Simulation summary

formula; space group; theory; result
MgNi6Si4; P-6m2; DFT (r2SCAN); "ε2^inter(0.5 eV) 66; ε2^inter(0.75 eV) 56; ε2^inter(1 eV) 40; ε2^inter(1.25 eV) 24; ε2^inter(1.5 eV) 17; ε2^inter(2 eV) 16"
Sr4PtTi3O12; P4/m; DFT (r2SCAN); "closest Ti–O contact distance 1.94 Å; closest Pt–O contact distance 1.99 Å; closest Sr–O contact distance 2.61 Å"